Simulation summary

Q: What does GGA-PBEsol give for an orthorhombic InAl2P2As(100) slab [Imm2] (8.0 Å thick)?
A: The surface formation energy is 0.8 J/m2.

Task: estimate the GGA-PBE result for a neutral Zr antisite on the Ta site in tetragonal ZrTaC2 [P4/mmm] (simulation box of 32 atoms).
Answer: avg. 1NN radial relaxation around the defect (+ outward, − inward) 0.049 Å and largest displacement of a host atom 0.055 Å